{"formula": "a Σ27(115) grain boundary in Cu", "xc": "r²SCAN (on a learned potential's structure, mesh ang: 45)", "boundary energy [J/m²]": 0.8}